Simulation summary

* α-cristobalite SiO₂(101) with 4.9 Q³ silanols/nm², C atom (in C7H14HfN3; bonded to 3 H and N; one of 2 alike) of the adsorbed product of the step O-Hf(C5H5)(NMe2)2* + N2H4 → O-Hf(C5H5)(NMe2)(NHNH2)* + HNMe2 (earlier: HfCp(NMe2)3 binds at O-H and loses NMe2 as HNMe2), surface concentration Γ = 0.61 nm⁻²: HSE06 ΔSCF on r2SCAN+rVV10 geometries (remark: its lab check passed, but had no case like this; the product may have lower forms) binding energy Eb of the carbon 1s level with respect to the vacuum level of the surface without adsorbates (calibrated to one measured line) 291.17 eV
* amorphous Al₂O₃ surface with F at an areal density of 7.2 atoms/nm², C atom (bonded to 2 F and C; C-F 1.30 Å, C-C 1.33 Å) of intact adsorbed hexafluorobutadiene, surface concentration Γ = 0.90 nm⁻²: HSE06 ΔSCF on r2SCAN+rVV10 geometries (remark: its lab check passed, but had no case like this; one small patch, and a learned potential made the glass; the surface is metastable, as it has a lower form) binding energy Eb of the carbon 1s level with respect to the vacuum level of the surface without adsorbates (calibrated to one measured line) 297.07 eV
* bare (-111) surface of monoclinic ZrO₂, C atom (bonded to 2 H, C and Ga; C-C 1.53 Å, C-Ga 1.99 Å) of intact adsorbed GaEt3, surface concentration Γ = 0.75 nm⁻²: PBEsol ΔSCF on r2SCAN+rVV10 geometries (remark: its lab check passed, but had no case like this) binding energy Eb of the carbon 1s level with respect to the vacuum level of the surface without adsorbates (calibrated to one measured line) 288.34 eV
* bare (-111) surface of monoclinic HfO₂, C atom (in C2H6N; bonded to 3 H and N; one of 2 alike) of the adsorbed product of the step Ta(NMe2)5 → Ta(NMe2)4* + NMe2*, surface concentration Γ = 0.76 nm⁻²: r2SCAN ΔSCF on r2SCAN+rVV10 geometries (remark: its lab check passed, but had no case like this; the product may have lower forms) binding energy Eb of the carbon 1s level with respect to the vacuum level of the surface without adsorbates (calibrated to one measured line) 290.08 eV
* TiN(111) with a full NH adlayer extending the nitrogen sublattice, C atom (in CO2; bonded to 2 O, and to N of the surface) of reacted CO2 (turned into CHNO2 (with NH from the slab, on Ti)), surface concentration Γ = 1.08 nm⁻²: r2SCAN ΔSCF on r2SCAN+rVV10 geometries (remark: its lab check passed, but had no case like this; an idealized termination; other products may be lower) binding energy of the C 1s photoemission line (zero at the Fermi level, calibrated using one measured line) 288.03 eV
* O(2×1)/Mo(110) with threefold-hollow adsorption at θ_O = 0.5, C atom (in C3H8N; bonded to 3 H and N) of reacted Hf(NEtMe)4 (split into C9H24HfN3 (on Mo and O) and C3H8N (on Mo)), surface concentration Γ = 0.55 nm⁻²: RPBE ΔSCF on r2SCAN+rVV10 geometries (remark: its lab check passed, but had no case like this; other products may be lower) binding energy of the C 1s photoemission line (zero at the Fermi level, calibrated using one measured line) 285.05 eV
* β-phase Si₃N₄(0001) with F and NH densities of 6.0 and 6.0 per nm², C atom (in C6H18N3Zr; bonded to 3 H and N; one of 6 alike) of reacted Zr(NMe2)4 (split into C6H18FN3Zr (with F from the slab, with no bond to the surface) and C2H6N (on Si)), surface concentration Γ = 0.67 nm⁻²: r2SCAN ΔSCF on r2SCAN+rVV10 geometries (remark: its lab check passed, but had no case like this; other products may be lower) binding energy Eb of the carbon 1s level with respect to the vacuum level of the surface without adsorbates (calibrated to one measured line) 290.96 eV
* bare Ru(0001), C atom (bonded to H and 2 C) of intact adsorbed HfCp2Me2, coverage 0.99 per nm²: RPBE ΔSCF on r2SCAN+rVV10 geometries (remark: its lab check passed, but had no case like this; partly dissociated, with a bond stretched by over 18%) binding energy of the C 1s photoemission line (zero at the Fermi level, calibrated using one measured line) 284.14 eV